Simulation summary

tetragonal CaPtCuGa2 (space group I-4m2), (100) surface plane, t_film = 8.2 Å
functional: r²SCAN+SOC
remark: doubtful: it includes the strain energy of another functional's geometry
surface energy γ: 1.01 J/m^2

hexagonal La6GaSn2 (space group P-62m), (10-10) surface plane, t_film = 21.2 Å
functional: r2SCAN
surface energy γ: 0.90 J/m^2

orthorhombic YPtAg (space group Cmcm), (010) surface plane, t_film = 4.8 Å
functional: BEEF-vdW
remark: doubtful: it includes the strain energy of another functional's geometry
surface energy γ: 1.48 J/m^2

tetragonal BaMg2AuZn (space group I4mm), (100) surface plane, t_film = 9.0 Å
functional: PBEsol
surface energy γ: 0.73 J/m^2

YAgAl (space group P-6m2), (11-20) surface, 4.6 Å film
functional: HSE12s
remark: doubtful: it includes the strain energy of another functional's geometry
surface energy γ: 1.30 J/m^2

orthorhombic Sc2BiSbO8 (space group Cmmm), (010) surface plane, t_film = 10.4 Å
functional: LDA
remark: doubtful: it includes the strain energy of another functional's geometry
surface energy γ: 0.84 J/m^2

LaHg2 (space group P6/mmm), (11-20) surface, 10.0 Å film
functional: PBEsol
surface energy γ: 0.99 J/m^2

tetragonal Ta2Nb (space group I4/mmm), (100) surface plane, t_film = 9.8 Å
functional: r2SCAN
surface energy γ: 2.58 J/m^2

tetragonal Ba2Sr4Bi3O2 (space group I4/mmm), (101) surface plane, t_film = 9.9 Å
functional: PBEsol
surface energy γ: 0.55 J/m^2

BaPt2CuGa4 (space group R-3m), (10-10) surface, 3.7 Å film
functional: rev-vdW-DF2
remark: doubtful: it includes the strain energy of another functional's geometry
surface energy γ: 1.01 J/m^2

trigonal SrAg2S2 (space group P-3m1), (0001) surface plane, t_film = 13.8 Å
functional: LDA
remark: doubtful: it includes the strain energy of another functional's geometry
surface energy γ: 0.47 J/m^2

tetragonal Mg2ZnO3 (space group P4/nmm), (001) surface plane, t_film = 12.7 Å
functional: PBEsol+D3(BJ)
remark: doubtful: it includes the strain energy of another functional's geometry
surface energy γ: 1.53 J/m^2

tetragonal LaIr4B4 (space group P42/n), (001) surface plane, t_film = 7.9 Å
functional: MACE-MPA-0 (machine-learned potential)
surface energy γ: 2.01 J/m^2

rhombohedral TiTa2Ru4Al (space group R-3m), (11-20) surface plane, t_film = 6.5 Å
functional: r2SCAN
surface energy γ: 2.69 J/m^2

La3NiSn (space group P63/mmc), (10-10) surface, 19.2 Å film
functional: PBEsol
surface energy γ: 0.69 J/m^2

orthorhombic CaNiIn4 (space group Cmcm), (110) surface plane, t_film = 8.5 Å
functional: PBEsol
surface energy γ: 0.96 J/m^2

monoclinic Ta6Nb (space group C2/m), (100) surface plane, t_film = 15.4 Å
functional: HSE03
remark: doubtful: it includes the strain energy of another functional's geometry
surface energy γ: 2.70 J/m^2

orthorhombic KCO2H (space group Cmcm), (100) surface plane, t_film = 5.8 Å
functional: LDA
surface energy γ: 0.50 J/m^2

tetragonal V4MoIr5 (space group P4/mmm), (101) surface plane, t_film = 5.4 Å
functional: HSE06
remark: doubtful: it includes the strain energy of another functional's geometry
surface energy γ: 2.99 J/m^2

rhombohedral Ca2LaZn2Ga2 (space group R-3m), (11-20) surface plane, t_film = 4.4 Å
functional: HSE06
remark: doubtful: it includes the strain energy of another functional's geometry
surface energy γ: 0.91 J/m^2

trigonal K3Na3Bi2 (space group P3m1), (11-20) surface plane, t_film = 5.6 Å
functional: r²SCAN+SOC
remark: doubtful: it includes the strain energy of another functional's geometry
surface energy γ: 0.24 J/m^2

tetragonal FePt2Ni (space group I-4m2), (100) surface plane, t_film = 7.4 Å
functional: HSE06
remark: doubtful: it includes the strain energy of another functional's geometry
surface energy γ: 1.99 J/m^2

tetragonal YbNi4P2 (space group P42/mnm), (001) surface plane, t_film = 7.1 Å
functional: r2SCAN
surface energy γ: 1.94 J/m^2

rock-salt YS (space group Fm-3m), (001) surface, 13.6 Å film
functional: LDA
surface energy γ: 0.79 J/m^2